Simulation summary

Calculations on a (010) slab of monoclinic AgGeSiP3 (No. 8) with RPBE (remark: on (010), C next to P, O to Si) yield a dissociative adsorption barrier of gas-phase CO2 (RPBE) of 0.732 eV, an E_ads(dissociated CO2, adjacent fragments, RPBE) of 0.69 eV and an ETS for CO2 dissociation in RPBE of 0.73 eV.

With RPBE, we obtain for a (10-2) slab of monoclinic FeCo6Al3 (No. 11) (remark: on (10−2), C nearest to Co, O to Fe) a dissociative adsorption barrier of gas-phase CO2 (RPBE) of 0.535 eV.

Calculations on a (110) slab of tetragonal In2SbP (No. 122) with RPBE (remark: on (110), C nearest to In, O to P) yield a dissociative adsorption barrier of gas-phase CO2 (RPBE) of 1.885 eV and an E_ads(dissociated CO2, adjacent fragments, RPBE) of 1.28 eV.

Calculations on a (100) slab of cobaltite (cobalt arsenide sulfide) with RPBE (remark: on (100), C nearest to Co, O to As) yield a dissociative adsorption barrier of gas-phase CO2 (RPBE) of 1.414 eV.

With RPBE, we obtain for a (31-3) slab of monoclinic In5Sn2Bi5 (No. 12) (remark: on (31−3), C next to In, O to In and Sn) a dissociative adsorption barrier of gas-phase CO2 (RPBE) of 1.949 eV and an ETS for CO2 dissociation in RPBE of 1.95 eV.

Calculations on a (001) slab of tetragonal La5Ga2Bi (No. 140) with RPBE (remark: on (001), with the saddle 2.02 eV below the gas) yield a dissociative adsorption barrier of gas-phase CO2 (RPBE) of 0.00 eV.

Calculations on the (101) surface of Cu2SeCl (I-42d) with RPBE (remark: on the Cu side of (101), C next to Cu, O to Cu and Se) yield a dissociative adsorption barrier of gas-phase CO2 (RPBE) of 2.981 eV, an E_ads(dissociated CO2, adjacent fragments, RPBE) of 2.78 eV and an ETS for CO2 dissociation in RPBE of 2.98 eV.

Calculations on the (11-1) surface of CuSn2Sb3 (Cc) with RPBE (remark: on the CuSn side of (11−1), C next to Sn, O to Sb and Sn) yield a dissociative adsorption barrier of gas-phase CO2 (RPBE) of 1.745 eV.

With RPBE, we obtain for a (110) slab of tetragonal Pt2SeS (No. 115) (remark: on (110), C next to Pt, O to Se) a dissociative adsorption barrier of gas-phase CO2 (RPBE) of 2.235 eV.

With RPBE, we obtain for the (110) surface of Ga2GeTe (I-42d) (remark: on (110), C next to Ga, O to Ga and Ge) a dissociative adsorption barrier of gas-phase CO2 (RPBE) of 1.862 eV, an E_ads(dissociated CO2, adjacent fragments, RPBE) of 1.23 eV and an ETS for CO2 dissociation in RPBE of 1.86 eV.